- tetragonal MgScTa (I4mm), in the MgScZr lattice: DFT-r2SCAN mean density of states in a window of roughly ±0.2 eV centred on E_F 0.859 states/eV per atom, mean Fermi velocity ⟨v_F⟩ 3.115 10⁵ m/s, c11 99.18 GPa, c12 -3.65 GPa, c13 48.44 GPa, c33 35.23 GPa
- tetragonal TiNi4Sn3 (I4/mmm): DFT-r2SCAN mean density of states in a window of roughly ±0.2 eV centred on E_F 0.431 states/eV per atom
- orthorhombic Cu3Al2Sn (Amm2), in the Cu3In2Sn lattice: BEEF-vdW mean density of states in a window of roughly ±0.2 eV centred on E_F 0.376 states/eV per atom
- monoclinic AuAg2Bi4 (C2/m), in the AuAg2Sn4 lattice: mBEEF mean density of states in a window of roughly ±0.2 eV centred on E_F 0.370 states/eV per atom
- tetragonal HfHgGa2 (P4/mmm): DFT-r2SCAN mean density of states in a window of roughly ±0.2 eV centred on E_F 0.321 states/eV per atom, mean Fermi velocity ⟨v_F⟩ 7.744 10⁵ m/s, Hill-averaged shear modulus G_H 40.69 GPa, E_VRH 108.7 GPa, c11 157.1 GPa, c12 99.99 GPa
- hexagonal TiMoCo6 (P-6m2), at 8 GPa: DFT-r2SCAN mean density of states in a window of roughly ±0.2 eV centred on E_F 0.766 states/eV per atom
- Zr2VNiGe2 (P-4m2): MS-PBEl mean density of states in a window of roughly ±0.2 eV centred on E_F 0.593 states/eV per atom, spin polarization near the Fermi level 16.54 %, max. atomic spin moment m_s 1.111 μ_B
- Pb (I4/mmm): DFT-PBEsol mean density of states in a window of roughly ±0.2 eV centred on E_F 0.537 states/eV per atom, mean Fermi velocity ⟨v_F⟩ 13.98 10⁵ m/s, c11 45.05 GPa, c12 49.00 GPa, c13 42.23 GPa, c33 66.38 GPa
- monoclinic MnRuSi2 (P2_1), in the MnFeSi2 lattice: DFT-r2SCAN mean density of states in a window of roughly ±0.2 eV centred on E_F 0.434 states/eV per atom, spin polarization near the Fermi level -61.46 %, max. atomic spin moment m_s 1.098 μ_B
- SnSiAs2 (I-42d): DFT-PBEsol mean density of states in a window of roughly ±0.2 eV centred on E_F 0.128 states/eV per atom
- tetragonal MgPd5Al4 (P4/mmm), (100)-plane biaxial strain: -1%: DFT-HSE06 mean density of states in a window of roughly ±0.2 eV centred on E_F 0.266 states/eV per atom
- LiYbAg2Sb2 (P-3m1), +3% biaxial strain in the (0001) plane, other dimensions held: DFT-r2SCAN (remark: doubtful: the average over energy may be far from the value at the Fermi level itself, and can even change the other way) mean density of states in a window of roughly ±0.2 eV centred on E_F 1.195 states/eV per atom
- B2 TiPd (Pm-3m), at 7.5 GPa: SCAN mean density of states in a window of roughly ±0.2 eV centred on E_F 1.316 states/eV per atom, mean Fermi velocity ⟨v_F⟩ 3.958 10⁵ m/s
- Lu6In2O (Fm-3m), +1% biaxial strain in the (001) plane: DFT-r2SCAN mean density of states in a window of roughly ±0.2 eV centred on E_F 0.900 states/eV per atom, total energy per atom referenced to zero strain 1.264 meV per atom, half-trace of the in-plane stress tensor (compression negative) 0.999 GPa
- trigonal Ta2ReS4Se2 (P3m1): r2SCAN+D3(BJ) mean density of states in a window of roughly ±0.2 eV centred on E_F 0.702 states/eV per atom, max. atomic spin moment m_s 0.638 μ_B
- trigonal Ti3RuPt2Si3 (P3m1): DFT-r2SCAN (remark: doubtful: the average over energy may be far from the value at the Fermi level itself, and can even change the other way) mean density of states in a window of roughly ±0.2 eV centred on E_F 0.459 states/eV per atom